Computed values

We ran DFT (r2SCAN) on a Zn atom (bonded to 4 O; 2.97 Å from the defect) at an O vacancy holding two H (charge +2; as one H on metal and a hydroxyl; the missing O was bonded to 3 In; nearest metals In at 2.0 Å, In at 2.3 Å, In at 2.7 Å, Zn at 2.8 Å and In at 3.5 Å) in amorphous In-Zn oxide (In:Zn = 5:1) (remark: not checked against measurements; a learned potential made the glass; without the cell's charged background, about 0.2 eV higher per unit of positive charge; with the core hole its sign may differ) and found that its initial-state Zn 1s core-level binding energy shift relative to the Zn average in the defect-free film is -0.03 eV and its ΔEB(Zn 1s, initial state) with respect to the same site in the defect-free cell is 0.14 eV. When a Zn atom (bonded to 4 O; 3.92 Å from the defect) at interstitial H (charge -1; as H on metal; nearest metals Zn at 1.6 Å, Zn at 1.7 Å, Zn at 2.9 Å, Zn at 3.1 Å and Ga at 3.2 Å) in amorphous Ga-Zn oxide (Ga:Zn = 1:2) is calculated with DFT (r2SCAN) (remark: not checked against measurements; a learned potential made the glass; usually not the lowest form at this charge; without the cell's charged background, about 0.2 eV higher per unit of positive charge; with the core hole its sign may differ), the initial-state Zn 1s core-level binding energy shift relative to the Zn average in the defect-free film is -0.34 eV and the ΔEB(Zn 1s, initial state) with respect to the same site in the defect-free cell is -0.30 eV. We ran DFT (r2SCAN) on a Zn atom (bonded to 4 O; to 5 O without the defect; 3.03 Å from the defect) at interstitial H (charge +1; as a hydroxyl; nearest metals Zn at 2.2 Å, Zn at 2.4 Å, Zn at 2.5 Å, Zn at 2.6 Å and Zn at 3.0 Å) in amorphous In-Zn-O with In:Zn = 1:5 (remark: not checked against measurements; a learned potential made the glass; includes a lasting rearrangement of the glass; without the cell's charged background, about 0.2 eV higher per unit of positive charge; with the core hole its sign may differ) and found that its initial-state Zn 1s core-level binding energy shift relative to the Zn average in the defect-free film is -0.17 eV and its ΔEB(Zn 1s, initial state) with respect to the same site in the defect-free cell is -0.08 eV. We ran DFT (r2SCAN) on a Zn atom (neighbours O at 1.90, 1.92, 2.00 and 2.13 Å; nearest metal Zn at 2.78 Å; 2.34 Å from the defect) at an O vacancy (charge +2; the missing O was bonded to 1 Ga and 2 Zn; nearest metals Zn at 2.3 Å, Zn at 2.4 Å, Ga at 2.5 Å, Zn at 2.9 Å and Ga at 3.0 Å) in amorphous In-Ga-Zn oxide (In:Ga:Zn = 1:3:6) (remark: not checked against measurements; a learned potential made the glass; without the cell's charged background, about 0.2 eV higher per unit of positive charge; with the core hole its sign may differ) and found that its initial-state Zn 1s core-level binding energy shift relative to the Zn average in the defect-free film is 0.87 eV and its ΔEB(Zn 1s, initial state) with respect to the same site in the defect-free cell is 0.78 eV. When a Zn atom (bonded to 4 O and 1 H; to 4 O without the defect; 2.19 Å from the defect) at interstitial H (charge -1; as H on metal; nearest metals In at 1.8 Å, Zn at 2.2 Å, Zn at 2.5 Å, In at 2.7 Å and In at 3.0 Å) in amorphous In-Zn-O with In:Zn = 2:1 is calculated with DFT (r2SCAN) (remark: not checked against measurements; a learned potential made the glass; usually not the lowest form at this charge; includes a lasting rearrangement of the glass; without the cell's charged background, about 0.2 eV higher per unit of positive charge; with the core hole its sign may differ), the initial-state Zn 1s core-level binding energy shift relative to the Zn average in the defect-free film is -0.17 eV and the ΔEB(Zn 1s, initial state) with respect to the same site in the defect-free cell is 0.01 eV. We ran DFT (r2SCAN) on a Zn atom (bonded to 4 O; 3.34 Å from the defect) at an O vacancy (charge +2; the missing O was bonded to 2 In and 2 Zn; nearest metals Zn at 2.2 Å, In at 2.5 Å, Zn at 2.6 Å, In at 2.6 Å and Zn at 3.3 Å) in amorphous In-Zn-O with In:Zn = 1:2 (remark: not checked against measurements; a learned potential made the glass; without the cell's charged background, about 0.2 eV higher per unit of positive charge; with the core hole its sign may differ) and found that its initial-state Zn 1s core-level binding energy shift relative to the Zn average in the defect-free film is 0.08 eV and its ΔEB(Zn 1s, initial state) with respect to the same site in the defect-free cell is -0.03 eV. We ran DFT (r2SCAN) on a Zn atom (with a share of the trapped electrons; neighbours O at 1.98, 2.01 and 2.08 Å; nearest metal Ga at 2.50 Å; 1.42 Å from the defect) at an O vacancy with one H 2.4 Å away (charge -1; as H on metal; the missing O was bonded to 2 Ga and 1 Zn; the metals nearest to the vacant site are Zn at 1.4 Å, Ga at 1.4 Å, Ga at 2.0 Å, Zn at 3.4 Å and Zn at 3.7 Å) in a-InGaZnO4 obtained at a quenching rate of 3 K ps⁻¹ (remark: not checked against measurements; a learned potential made the glass; it may ionize in a larger cell; metals trap two of the electrons, and in HSE06 such forms are almost never as stable as charge +1; without the cell's charged background, about 0.2 eV higher per unit of positive charge; with the core hole its sign may differ) and found that its initial-state Zn 1s core-level binding energy shift relative to the Zn average in the defect-free film is 0.23 eV and its ΔEB(Zn 1s, initial state) with respect to the same site in the defect-free cell is 0.65 eV. When a Zn atom (neighbours O at 1.94, 1.97 and 2.03 Å; H at 1.67 Å; nearest metal Zn at 2.91 Å; 1.67 Å from the defect) at interstitial H (charge -1; as H on metal; nearest metals Zn at 1.7 Å, Ga at 1.8 Å, In at 2.6 Å, Ga at 3.0 Å and Zn at 3.0 Å) in amorphous 2:1:3 indium-gallium-zinc oxide is calculated with DFT (r2SCAN) (remark: not checked against measurements; a learned potential made the glass; usually not the lowest form at this charge; without the cell's charged background, about 0.2 eV higher per unit of positive charge; with the core hole its sign may differ), the initial-state Zn 1s core-level binding energy shift relative to the Zn average in the defect-free film is 0.34 eV and the ΔEB(Zn 1s, initial state) with respect to the same site in the defect-free cell is -0.13 eV. When a Zn atom (bonded to 5 O; to 4 O without the defect; 2.80 Å from the defect) at interstitial H (charge -1; as a hydroxyl; nearest metals Zn at 2.4 Å, Zn at 2.5 Å, Zn at 2.5 Å, Zn at 2.8 Å and Zn at 3.1 Å) in amorphous Ga-Zn oxide (Ga:Zn = 1:5) is calculated with DFT (r2SCAN) (remark: not checked against measurements; a learned potential made the glass; it may ionize in a larger cell; metals trap two of the electrons, and in HSE06 such forms are almost never as stable as charge +1; without the cell's charged background, about 0.2 eV higher per unit of positive charge; with the core hole its sign may differ), the initial-state Zn 1s core-level binding energy shift relative to the Zn average in the defect-free film is -0.59 eV and the ΔEB(Zn 1s, initial state) with respect to the same site in the defect-free cell is -0.26 eV. We ran DFT (r2SCAN) on a Zn atom (bonded to 4 O; 3.62 Å from the defect) at an O vacancy holding one H (charge +1; as H on metal; the missing O was bonded to 3 In and 1 Zn; nearest metals In at 2.1 Å, In at 2.2 Å, Zn at 2.6 Å, In at 2.7 Å and Zn at 2.9 Å) in amorphous 3:1:1 indium-gallium-zinc oxide (remark: not checked against measurements; a learned potential made the glass; without the cell's charged background, about 0.2 eV higher per unit of positive charge; with the core hole its sign may differ) and found that its initial-state Zn 1s core-level binding energy shift relative to the Zn average in the defect-free film is -0.05 eV and its ΔEB(Zn 1s, initial state) with respect to the same site in the defect-free cell is -0.06 eV. We ran DFT (r2SCAN) on a Zn atom (bonded to 3 O and 1 H; to 4 O without the defect; 1.81 Å from the defect) at an O vacancy holding one H (charge -1; as H on metal; the missing O was bonded to 2 In, 1 Ga and 1 Zn; nearest metals Zn at 1.8 Å, Ga at 2.0 Å, In at 2.2 Å, In at 2.6 Å and In at 3.3 Å) in amorphous 3:2:1 indium-gallium-zinc oxide (remark: not checked against measurements; a learned potential made the glass; it may ionize in a larger cell; metals trap two of the electrons, and in HSE06 such forms are almost never as stable as charge +1; includes a lasting rearrangement of the glass; without the cell's charged background, about 0.2 eV higher per unit of positive charge; with the core hole its sign may differ) and found that its initial-state Zn 1s core-level binding energy shift relative to the Zn average in the defect-free film is 1.18 eV and its ΔEB(Zn 1s, initial state) with respect to the same site in the defect-free cell is 1.04 eV. We ran DFT (r2SCAN) on a Zn atom (bonded to 4 O; 3.37 Å from the defect) at interstitial H (charge -1; as a hydroxyl; nearest metals Zn at 2.5 Å, Zn at 2.5 Å, Zn at 2.5 Å, Zn at 2.8 Å and Ga at 3.2 Å) in amorphous 1:1:4 indium-gallium-zinc oxide (remark: not checked against measurements; a learned potential made the glass; it may ionize in a larger cell; metals trap two of the electrons, and in HSE06 such forms are almost never as stable as charge +1; without the cell's charged background, about 0.2 eV higher per unit of positive charge; with the core hole its sign may differ) and found that its initial-state Zn 1s core-level binding energy shift relative to the Zn average in the defect-free film is -0.27 eV and its ΔEB(Zn 1s, initial state) with respect to the same site in the defect-free cell is -0.17 eV. We ran DFT (r2SCAN) on a Zn atom (bonded to 4 O; 3.96 Å from the defect) at an O vacancy with one H 2.5 Å away (charge -1; as H on metal; the missing O was bonded to 2 In, 1 Ga and 1 Zn; the metals nearest to the vacant site are In at 1.8 Å, In at 1.9 Å, In at 2.7 Å, In at 3.3 Å and Ga at 3.6 Å) in amorphous In-Ga-Zn oxide (In:Ga:Zn = 5:1:3) (remark: not checked against measurements; a learned potential made the glass; it may ionize in a larger cell; metals trap two of the electrons, and in HSE06 such forms are almost never as stable as charge +1; without the cell's charged background, about 0.2 eV higher per unit of positive charge; with the core hole its sign may differ) and found that its initial-state Zn 1s core-level binding energy shift relative to the Zn average in the defect-free film is 0.00 eV and its ΔEB(Zn 1s, initial state) with respect to the same site in the defect-free cell is -0.22 eV. We ran DFT (r2SCAN) on a Zn atom (bonded to 4 O; 3.25 Å from the defect) at an O vacancy (charge +2; the missing O was bonded to 1 In and 2 Ga; nearest metals Ga at 2.0 Å, In at 2.4 Å, Ga at 3.0 Å, Ga at 3.1 Å and Ga at 3.2 Å) in amorphous 1:2:1 indium-gallium-zinc oxide (remark: not checked against measurements; a learned potential made the glass; without the cell's charged background, about 0.2 eV higher per unit of positive charge; with the core hole its sign may differ) and found that its initial-state Zn 1s core-level binding energy shift relative to the Zn average in the defect-free film is 0.27 eV and its ΔEB(Zn 1s, initial state) with respect to the same site in the defect-free cell is -0.07 eV. When a Zn atom (neighbours O at 1.88, 1.90 and 2.13 Å; H at 1.63 Å; nearest metal Zn at 2.78 Å; 1.63 Å from the defect) at an O vacancy holding one H (charge -1; as H on metal; the missing O was bonded to 1 In and 2 Zn; nearest metals Zn at 1.9 Å, Zn at 2.0 Å, In at 2.4 Å, In at 2.7 Å and Zn at 2.8 Å) in amorphous 5:1:6 indium-gallium-zinc oxide is calculated with DFT (r2SCAN) (remark: not checked against measurements; a learned potential made the glass; metals trap two of the electrons, and in HSE06 such forms are almost never as stable as charge +1; without the cell's charged background, about 0.2 eV higher per unit of positive charge; with the core hole its sign may differ), the initial-state Zn 1s core-level binding energy shift relative to the Zn average in the defect-free film is 0.73 eV and the ΔEB(Zn 1s, initial state) with respect to the same site in the defect-free cell is 0.64 eV. When a Zn atom (bonded to 4 O; 2.70 Å from the defect) at interstitial H (charge -1; as a hydroxyl; nearest metals Ga at 2.5 Å, Zn at 2.7 Å, In at 2.7 Å, Ga at 3.0 Å and In at 3.0 Å) in amorphous 1:4:1 indium-gallium-zinc oxide is calculated with DFT (r2SCAN) (remark: not checked against measurements; a learned potential made the glass; it may ionize in a larger cell; metals trap two of the electrons, and in HSE06 such forms are almost never as stable as charge +1; includes a lasting rearrangement of the glass; without the cell's charged background, about 0.2 eV higher per unit of positive charge; with the core hole its sign may differ), the initial-state Zn 1s core-level binding energy shift relative to the Zn average in the defect-free film is -0.01 eV and the ΔEB(Zn 1s, initial state) with respect to the same site in the defect-free cell is -0.09 eV. When a Zn atom (neighbours O at 1.93, 1.94, 1.99 and 2.05 Å; nearest metal Zn at 2.68 Å; 2.5 Å from the defect) at interstitial H (charge +1; as a hydroxyl; nearest metals Ga at 2.4 Å, Zn at 2.5 Å, Ga at 2.6 Å, Ga at 3.0 Å and Ga at 3.1 Å) in amorphous Ga-Zn-O with Ga:Zn = 2:1 is calculated with DFT (r2SCAN) (remark: not checked against measurements; a learned potential made the glass; without the cell's charged background, about 0.2 eV higher per unit of positive charge; with the core hole its sign may differ), the initial-state Zn 1s core-level binding energy shift relative to the Zn average in the defect-free film is 0.08 eV and the ΔEB(Zn 1s, initial state) with respect to the same site in the defect-free cell is 0.46 eV.